First-principles data

## orthorhombic PbCaBa (space group Pnma), -1% (100) biaxial strain
r2SCAN results
maximum distance from Ca to its first-shell neighbors: 3.318 angstrom
lattice strain perpendicular to the (100) planes: 0.636 %

## monoclinic Ga4CaO7 (space group C2/c), under uniaxial strain of +1.6% in the [100] direction
r2SCAN results
maximum distance from Ca to its first-shell neighbors: 2.387 angstrom
average lateral strain: -0.508 %

## monoclinic AgCuPd2La2Ca2 (space group Cm), at a pressure of 1.5 GPa
r2SCAN results
maximum distance from Ca to its first-shell neighbors: 3.149 angstrom
dilatation ΔV/V: -2.691 %

## monoclinic Al4CaBaO8 (space group Pm), -1.5% (100) biaxial strain
HSE06 results
maximum distance from Ca to its first-shell neighbors: 2.928 angstrom
lattice strain perpendicular to the (100) planes: 0.836 %

## triclinic Mo2MgCaN6 (space group P1)
r2SCAN results
maximum distance from Ca to its first-shell neighbors: 2.644 angstrom

## orthorhombic Ag2Au6CaSr3 (space group F222)
r2SCAN results
maximum distance from Ca to its first-shell neighbors: 3.344 angstrom

## monoclinic Sn2Ca3BaSb4 (space group C2), at a pressure of 2 GPa
r2SCAN results
maximum distance from Ca to its first-shell neighbors: 3.469 angstrom
dilatation ΔV/V: -4.271 %

## Ca2Ni6Cu3Ag (space group Imm2), -0.75% uniaxial strain along [001]
r2SCAN results
maximum distance from Ca to its first-shell neighbors: 3.269 angstrom
average lateral strain: 0.215 %

## monoclinic Al4Pd2CaSrSi2 (space group C2), +1.2% (100) biaxial strain
r2SCAN results
maximum distance from Ca to its first-shell neighbors: 3.617 angstrom
lattice strain perpendicular to the (100) planes: -1.095 %

## monoclinic SnTiCa2PN3 (space group Pm), +2.4% (001) biaxial strain
HSE06 results
maximum distance from Ca to its first-shell neighbors: 2.833 angstrom

## BaCa2Sn (space group Cmcm), -0.8% biaxial strain in the (001) plane
r2SCAN results
maximum distance from Ca to its first-shell neighbors: 3.270 angstrom
lattice strain perpendicular to the (001) planes: 1.021 %

## titanite-type CaGe2O5 (space group C2/c), at a pressure of 4 GPa
r2SCAN results
maximum distance from Ca to its first-shell neighbors: 2.503 angstrom
dilatation ΔV/V: -2.756 %

## orthorhombic InCa2 (space group Pnma)
r2SCAN results
maximum distance from Ca to its first-shell neighbors: 4.033 angstrom